| Crystal | System | Method | Remark | Result |
|---|---|---|---|---|
| transition state of the gas-phase reaction HfCpCl3 + cyclo[OSiH2OSiH2] → Hf(OSiH2OSiH2(cyclo[CHCHCHCHCH]))Cl3 | singlet path; second reactant: a molecular model of a siloxane ring of two Si; surface modeled: silica | ωB97X-D3(BJ) | - | magnitude of the imaginary frequency 76 cm-1; C-Si distance (additional bond between the two reactants) 2.52 Å; C-Si Mayer bond order (additional bond between the two reactants) 0.23; total Hirshfeld charge on the first reactant's atoms 0.09 e |
| transition state for the gas-phase protolysis reaction TiBr4 + HI → TiBr3I + HBr | reaction path with spin multiplicity 1 | ωB97X-D3(BJ) | - | magnitude of the imaginary frequency 549 cm-1; total Hirshfeld charge on the first reactant's atoms -0.07 e |
| transition state of the gas-phase protolysis MoO2Cl2 + (CH3)2NNH2 → MoO2(CH3N(CH3)NH)Cl + HCl | reaction path with spin multiplicity 1 | ωB97X-D3(BJ) | - | magnitude of the imaginary frequency 490 cm-1; total Hirshfeld charge on the first reactant's atoms -0.38 e |
| TS of the oxidative addition Pt(CH3)2(CO)2(g) + HCl(g) → PtH(CH3)2Cl(CO)2(g) | reaction path with spin multiplicity 1 | ωB97X-D3(BJ) | - | magnitude of the imaginary frequency 835 cm-1; total Hirshfeld charge on the first reactant's atoms 0.23 e |
| transition state for gas-phase ligand exchange between MoO2I2 and SiH2Cl2 to give MoO2ClI and SiH2ClI | reaction path with spin multiplicity 1 | ωB97X-D3(BJ) | - | magnitude of the imaginary frequency 124 cm-1; total Hirshfeld charge on the first reactant's atoms 0.06 e |
| the transition state of the gas-phase reaction CH3CH2OH + Si(O)(OSiH3)3 → CH2CH2OH + Si(OH)(OSiH3)3 | doublet path; second reactant: a molecular model of a non-bridging oxygen, which is an Si-O radical; surface modeled: silica | ωB97X-D3(BJ) | - | magnitude of the imaginary frequency 538 cm-1; total Hirshfeld charge on the first reactant's atoms 0.23 e; net spin population on the first reactant's atoms 0.32 |
| transition state for gas-phase ligand exchange between ZrCl4 and Zn(C2H5)2 to give Zr(C2H5)Cl3 and Zn(C2H5)Cl | reaction path with spin multiplicity 1 | ωB97X-D3(BJ) | - | magnitude of the imaginary frequency 26 cm-1; Zr-H distance (additional bond between the two reactants) 2.30 Å; Zr-H Mayer bond order (additional bond between the two reactants) 0.13; total Hirshfeld charge on the first reactant's atoms -0.12 e |
| transition state for gas-phase ligand exchange between Rh(CH2CHCH2)3 and AlH(CH3)2 to give RhH(CH2CHCH2)2 and Al(CH2CHCH2)(CH3)2 | 2-step reaction in the singlet state, step 1 | ωB97X-D3(BJ) | - | magnitude of the imaginary frequency 286 cm-1; Rh-Al distance (additional bond between the two reactants) 3.09 Å; Rh-Al Mayer bond order (additional bond between the two reactants) 0.13; total Hirshfeld charge on the first reactant's atoms 0.36 e |
| transition state for the gas-phase protolysis reaction SnCl4 + CH3OH → Sn(CH3O)Cl3 + HCl | reaction path with spin multiplicity 1 | ωB97X-D3(BJ) | - | magnitude of the imaginary frequency 409 cm-1; total Hirshfeld charge on the first reactant's atoms -0.05 e |
| the transition state of the gas-phase protolysis TaCl5 + CH3OH → Ta(CH3O)Cl4 + HCl | singlet path | ωB97X-D3(BJ) | - | magnitude of the imaginary frequency 668 cm-1; total Hirshfeld charge on the first reactant's atoms -0.06 e |
| the transition state of the gas-phase ligand exchange BCl3 + AlH3 → BHCl2 + AlH2Cl | singlet path, step 2 of 2 | ωB97X-D3(BJ) | - | magnitude of the imaginary frequency 87 cm-1; B-Al distance (additional bond between the two reactants) 2.67 Å; B-Al Mayer bond order (additional bond between the two reactants) 0.14; total Hirshfeld charge on the first reactant's atoms -0.10 e |
| the transition state of the gas-phase oxidative addition Ru(C6H6) + H2 → RuH2(C6H6) | triplet path, step 2 of 2 | ωB97X-D3(BJ) | - | magnitude of the imaginary frequency 300 cm-1; total Hirshfeld charge on the first reactant's atoms 0.25 e; net spin population on the first reactant's atoms 1.89 |
| transition state of the gas-phase oxidative addition Ru(CH3)Cp(CO) + NH3 → RuH(CH3)(NH2)Cp(CO) | reaction path with spin multiplicity 1 | ωB97X-D3(BJ) | - | magnitude of the imaginary frequency 914 cm-1; total Hirshfeld charge on the first reactant's atoms 0.14 e |
| TS of the oxidative addition RhCl(CO)2(g) + HI(g) → RhHClI(CO)2(g) | reaction path with spin multiplicity 1 | ωB97X-D3(BJ) | - | magnitude of the imaginary frequency 400 cm-1; total Hirshfeld charge on the first reactant's atoms -0.18 e |
| transition state of the gas-phase ligand exchange Ru(Me-amd)2(CO)2 + Si2H6 → RuH(Me-amd)(CO)2 + CH3NC(CH3)N(CH3)SiH2SiH3 | singlet path, step 1 of 2; Me-amd: N,N'-dimethylacetamidinate | ωB97X-D3(BJ) | - | magnitude of the imaginary frequency 128 cm-1; total Hirshfeld charge on the first reactant's atoms 0.12 e |
| the transition state of the gas-phase reaction MoOF4 + SiCl(OSiH3)3 → Mo(OSi(OSiH3)3)ClF4 | singlet path; second reactant: a molecular model of a chloride; surface modeled: silica | ωB97X-D3(BJ) | - | magnitude of the imaginary frequency 141 cm-1; total Hirshfeld charge on the first reactant's atoms 0.00 e |
| transition state for the gas-phase protolysis reaction WF6 + CH3OH → W(CH3O)F5 + HF | reaction path with spin multiplicity 1 | ωB97X-D3(BJ) | - | magnitude of the imaginary frequency 322 cm-1; total Hirshfeld charge on the first reactant's atoms -0.11 e |
| transition state of the gas-phase reaction Ru(C2H5)Cp(CO)2 + Si(OH)(NH2)3 → Ru(OSi(NH2)3)(C2H5)(CO)2 + CpH | singlet path; second reactant: a molecular model of a silanol on nitride; surface modeled: silicon nitride | ωB97X-D3(BJ) | another of the model's groups binds in the highest saddle, which may lie too low | magnitude of the imaginary frequency 1374 cm-1; Ru-N distance (additional bond between the two reactants) 2.17 Å; Ru-N Mayer bond order (additional bond between the two reactants) 0.39; total Hirshfeld charge on the first reactant's atoms -0.06 e |
| transition state of the gas-phase oxidative addition Ir(EtCp) + H2O → IrH(EtCp)(OH) | on the triplet potential energy surface | ωB97X-D3(BJ) | - | magnitude of the imaginary frequency 1304 cm-1; total Hirshfeld charge on the first reactant's atoms 0.04 e; net spin population on the first reactant's atoms 1.73 |
| transition state for the gas-phase addition reaction WOF4 + BH3 → WH(BH2O)F4 | 2-step reaction in the singlet state, step 2 | ωB97X-D3(BJ) | - | magnitude of the imaginary frequency 99 cm-1; total Hirshfeld charge on the first reactant's atoms -0.06 e |
| the transition state of the gas-phase protolysis CoCp2 + HI → CoCpI + CpH | doublet path, step 2 of 2 | ωB97X-D3(BJ) | - | magnitude of the imaginary frequency 53 cm-1; total Hirshfeld charge on the first reactant's atoms 0.59 e; net spin population on the first reactant's atoms 0.96 |
| the transition state of the gas-phase oxygen transfer WOF4 + CO → WF4 + CO2 | singlet path | ωB97X-D3(BJ) | - | magnitude of the imaginary frequency 498 cm-1; W-C distance (additional bond between the two reactants) 2.06 Å; W-C Mayer bond order (additional bond between the two reactants) 0.83; total Hirshfeld charge on the first reactant's atoms -0.01 e |
| transition state for the gas-phase addition reaction MoO2I2 + CH3OH → MoO(CH3O)(OH)I2 | reaction path with spin multiplicity 1 | ωB97X-D3(BJ) | - | magnitude of the imaginary frequency 1327 cm-1; total Hirshfeld charge on the first reactant's atoms -0.01 e |
| transition state for the gas-phase protolysis reaction TiI4 + CH3OH → Ti(CH3O)I3 + HI | reaction path with spin multiplicity 1 | ωB97X-D3(BJ) | - | magnitude of the imaginary frequency 930 cm-1; total Hirshfeld charge on the first reactant's atoms -0.07 e |
| first-order saddle point on the gas-phase potential energy surface for MoO2Br2 + SiF(OSiH3)3 → MoO2BrF + SiBr(OSiH3)3 | singlet path; second reactant: a molecular model of a fluoride; surface modeled: silica | ωB97X-D3(BJ) | - | magnitude of the imaginary frequency 72 cm-1; total Hirshfeld charge on the first reactant's atoms 0.10 e |
| transition state of the gas-phase oxidative addition Rh(EtCp)(CO) + NH3 → RhH(EtCp)(NH2)(CO) | reaction path with spin multiplicity 1 | ωB97X-D3(BJ) | - | magnitude of the imaginary frequency 1066 cm-1; total Hirshfeld charge on the first reactant's atoms 0.13 e |
| the transition state of the gas-phase addition WO2Cl2 + NH3 → WO(NH2)(OH)Cl2 | singlet path | ωB97X-D3(BJ) | - | magnitude of the imaginary frequency 1349 cm-1; total Hirshfeld charge on the first reactant's atoms -0.09 e |
| TS(AlH(CH3)2 + SiHCl3 → AlH(SiCl3)(CH3) + CH4, gas-phase silylation) | reaction path with spin multiplicity 1 | ωB97X-D3(BJ) | - | magnitude of the imaginary frequency 1327 cm-1; Al-H distance (additional bond between the two reactants) 1.67 Å; Al-H Mayer bond order (additional bond between the two reactants) 0.28; total Hirshfeld charge on the first reactant's atoms 0.05 e |
| transition state of the gas-phase reaction MoO2Br2 + Si(NH2)4 → MoO(NHSi(NH2)3)(OH)Br2 | singlet path; second reactant: a molecular model of an amino group; surface modeled: silicon nitride | ωB97X-V | another of the model's groups binds in the highest saddle, which may lie too low | magnitude of the imaginary frequency 1070 cm-1; Mo-N distance (additional bond between the two reactants) 2.45 Å; Mo-N Mayer bond order (additional bond between the two reactants) 0.35; total Hirshfeld charge on the first reactant's atoms -0.13 e |
| transition state of the gas-phase reaction Hf(MeCp)2(CH3)2 + cyclo[OSiH2OSiH2OSiH2] → Hf(OSiH2OSiH2OSiH2CH3)(MeCp)2(CH3) | singlet path; second reactant: a molecular model of a siloxane ring of three Si; surface modeled: silica | ωB97X-D3(BJ) | - | magnitude of the imaginary frequency 114 cm-1; total Hirshfeld charge on the first reactant's atoms 0.12 e |
| the transition state of the gas-phase oxidative addition MoCp2 + H2O → MoHCp2(OH) | triplet path | ωB97X-D3(BJ) | - | magnitude of the imaginary frequency 921 cm-1; total Hirshfeld charge on the first reactant's atoms 0.34 e; net spin population on the first reactant's atoms 1.66 |
| transition state for gas-phase ligand exchange between NbBr5 and Al(CH3)3 to give Nb(CH3)Br4 and Al(CH3)2Br | 2-step reaction in the singlet state, step 2 | ωB97X-D3(BJ) | - | magnitude of the imaginary frequency 69 cm-1; total Hirshfeld charge on the first reactant's atoms -0.05 e |